## Cr2O12TeW (P4, #75)
PBEsol results
formation energy per atom: -1.46 eV atom⁻¹

## alpha-quartz SiO2 (P3121), (0001) surface, 9.1 Å film
PBE results
electron affinity: 4.55 eV
expt.: SiO2 (amorphous): electron affinity 0.9 eV (300 K, approximate)

## Cd3ZnSe4 (cadmium zinc selenide) (Cm, #8)
PBEsol results
bulk modulus: 53 GPa

## AlBN2 (P3m1), (11-20) surface, 4.3 Å film
PBEsol results
electron affinity: 3.14 eV